compound  space group  functional  bulk modulus [GPa]
monoclinic ordered RuGe<sub>0.5</sub>Si<sub>0.5</sub>  P2<sub>1</sub>, no. 4  PET-MAD-S 1.6+D3(BJ) (machine-learned potential)  157
tetragonal Ba<sub>3</sub>SnO<sub>5</sub>  I4/mcm, no. 140  MACE-MPA-0+D3(BJ) (machine-learned potential)  66
monoclinic OsRuAl<sub>4</sub>  C2/m, no. 12  PET-MAD-S 1.6+D3(BJ) (machine-learned potential)  170
hexagonal Y<sub>2</sub>ScAlO<sub>6</sub>  P-6m2, no. 187  MACE-MPA-0 (machine-learned potential)  150